Computed values

compound & system & theory & remark & (+1/0) charge transition level above the a-In3GaZn2O8 VBM [eV] & (0/-1) charge transition level above the a-In3GaZn2O8 VBM [eV] \\
\hline
near-interface Mg_In in an a-HfO2/a-In3GaZn2O8 stack & at a depth of 3.2 Å in amorphous In3GaZn2O8 from interface 1 & HISS & one site in one model; a metastable level in HSE06; the same calculation in HSE06 missed its lab check & 2.05 & 1.11 \\